1. Al7N8Sc in Cm, scandium-site palladium, an ordered alloy: DD-RSH-CAM closest palladium–nitrogen distance, charge state +3 1.90 Å, magnitude of the Pd displacement from its lattice site for defect charge +3 0.03 Å, closest palladium–nitrogen distance, charge state +2 1.93 Å, magnitude of the Pd displacement from its lattice site for defect charge +2 0.05 Å, closest palladium–nitrogen distance, charge state +1 1.98 Å, magnitude of the Pd displacement from its lattice site for defect charge +1 0.01 Å